DFT results

| formula | space group | method | result |
|---|---|---|---|
| LiCdInS2 | R3m | r²SCAN | net spin moment 0.00 Bohr magnetons per atom |
| AlCoFeTi | P4/nmm | GGA-PBEsol | ΔE_f -0.60 eV/atom |